compound & space group & functional & E$_{f}$ [eV/atom] \\
\hline
Cu$_{3}$ZnCr$_{4}$O$_{12}$ & Im$\bar{3}$ & r²SCAN+U & -1.59 \\
Sr3Pd4Sn2As2 & P-3m1 & r2SCAN meta-GGA & -0.83 \\
Au$_{8}$In$_{2}$Sn & Immm & r2SCAN meta-GGA & -0.09 \\
TiPt$_{3}$Zn$_{2}$ & P$\bar{3}$m1 & r2SCAN meta-GGA & -0.73 \\